Simulation summary

When ordered Ga₀.₅Al₀.₅N (space group P3m1) is calculated with PBEsol (remark: without LO-TO splitting), the top optical phonon is 767 cm-1.
We ran MACE-MPA-0 (machine-learned potential) on FeSi-type RuSi (space group P2₁3) (remark: without LO-TO splitting) and found that its top optical phonon is 419 cm-1.